Calculations on Mo2PtRh (Pmm2) with DFT-PBEsol yield a Poisson's ratio νH in the Hill approximation of 0.265, a longitudinal sound velocity vl (polycrystalline) of 6.140 km s⁻¹, a polycrystalline shear wave velocity of 3.471 km s⁻¹ and a Debye temperature derived from elastic moduli of 470.8 K.
With SevenNet-l3i5 (machine-learned potential), we obtain for MoCo2NiAl2 (I4mm) a bulk modulus K of 199 GPa.
Calculations on ZrTi2S3Se3 (P3m1) with r2SCAN+D3(BJ) yield a near-Fermi-level density of states (DOS, window half-width ≈ 0.2 eV) of 0.135 states/eV per atom.
With DFT (r2SCAN), we obtain for TiMoPtNi (Pmmm) a near-Fermi-level density of states (DOS, window half-width ≈ 0.2 eV) of 0.713 states/eV per atom, a mean Fermi velocity ⟨vF⟩ of 4.008 10⁵ m/s, a Drude plasma energy ħω_p averaged over directions of 5.296 eV and a direction-averaged resistivity scaling figure of merit (ρ0λ) of 9.343 10⁻¹⁶ Ω m².
Calculations on ZrVAg (No. 129) with AM05 yield a heat of formation of -0.02 eV atom⁻¹.
Calculations on ordered Mg0.4Cd0.2Zn0.4O (No. 119) with HISS yield an electron effective mass of 0.35 m₀.
Calculations on SrO4 (strontium superoxide) (No. 10) with rVV10 yield a heat of formation of -1.14 eV atom⁻¹.
With PET-OMat-S (machine-learned potential), we obtain for La2Co3Ge (No. 166) a C44 of 10.54 GPa and a Poisson's ratio νH in the Hill approximation of 0.377.
With DFT (r2SCAN), we obtain for ordered Sn0.4Ge0.6 (No. 12) (remark: without LO-TO splitting) a highest Γ-point phonon frequency of 267 1/cm.
Calculations on Be2Zn3SSe4 (R3m) with SevenNet-0 (machine-learned potential) yield a modulus of rigidity (Hill average) of 29.85 GPa, a Hill-averaged Young's modulus of 77.88 GPa, a C11 of 109.8 GPa, a C12 of 45.76 GPa, a C13 of 40.37 GPa and a C33 of 125.1 GPa.
Calculations on Ca6PtAg (No. 38) with optPBE-vdW yield a near-Fermi-level density of states (DOS, window half-width ≈ 0.2 eV) of 0.821 states/eV per atom.
Calculations on NaCaP (P4/nmm) with hybrid DFT (HSE06) yield a calculated minimum direct energy gap of 2.096 eV.
With PET-OMAD-S+D3(BJ) (machine-learned potential), we obtain for Ba2GeSiN4 (I-4) (remark: without LO-TO splitting) a highest Γ-point phonon frequency of 877 1/cm.
With r2SCAN+D3(BJ)-ATM, we obtain for Zn2SiO4 (zinc orthosilicate) (No. 122) a lowest optical-branch frequency at the BZ center (negative for an imaginary mode) of 102.0 1/cm, a mean high-frequency relative permittivity of 3.215, a polarization-averaged long-wavelength refractive index of 1.793 and a ne − no of -0.021. Experimentally, Zn2SiO4 (R-3) has a refractive index of 1.72. Experimentally, Zn2SiO4 (rhombohedral, R-3) has a size of the birefringence of 0.02.
With DFT (r2SCAN), we obtain for Sn2SiC (No. 156) (ε = +2% along [0001], all other strain components zero) (remark: doubtful) a mean Fermi velocity ⟨vF⟩ of 3.549 10⁵ m/s.
With DFT-PBEsol, we obtain for PbO2 (lead(IV) oxide) (No. 62) a near-Fermi-level density of states (DOS, window half-width ≈ 0.4 eV) of 0.578 states/eV per atom and a ΔE relative to Pnnm of 38.62 meV atom⁻¹.
Calculations on Sr2Ca2Cd2P2BiSb (No. 8) with DFT-PBEsol (remark: without LO-TO splitting) yield a highest Γ-point phonon frequency of 261 1/cm.
Calculations on InAl5N4As2 (R3) (+2.4% biaxial strain in the (0001) plane, other dimensions held) with DFT (r2SCAN) yield an average nearest-neighbor distance ⟨dNN⟩ of 2.012 Å, a shortest N–neighbor distance in the first coordination shell of 1.855 Å and a longest N–neighbour distance in the first coordination sphere of 1.965 Å.
Calculations on ordered Mg0.25Zn0.75WO4 (No. 3) with DFT (r2SCAN) yield a lattice constant a of 6.756 Å, a cell length b of 5.714 Å, a c of 6.816 Å, a ρ_calc of 7.657 g/cc, an average nearest-neighbor distance ⟨dNN⟩ of 1.868 Å and a conventional-cell β of 92.83 degrees.
Calculations on NbNiSn (F-43m) (at 3 GPa) with MACE-MPA-0 (machine-learned potential) yield a V/N of 17.6 Å^3/atom.
Calculations on CaAl2S4 (R-3m) (+4.5% shear strain between [1-100] and [0001]) with r2SCAN+D3(BJ) yield a lowest optical-branch frequency at the BZ center (negative for an imaginary mode) of 54.56 1/cm.
With hybrid DFT (HSE06), we obtain for Pt2S3Se (Pm) (remark: doubtful: it includes the strain energy of another functional's geometry) a heat of formation of -0.45 eV atom⁻¹.
With DFT (r2SCAN), we obtain for Fr2Na3I3Cl2 (No. 8) an ω_max(Γ) of the simulation cell of 199.6 1/cm and a ΔH_mix relative to Fr2Na3I5 (C2/m) and Fr2Na3Cl5 (C2/m) of 16.34 meV atom⁻¹.
Calculations on InB4P5 (No. 44) with OFR2 yield a near-Fermi-level density of states (DOS, window half-width ≈ 0.2 eV) of 0.048 states/eV per atom.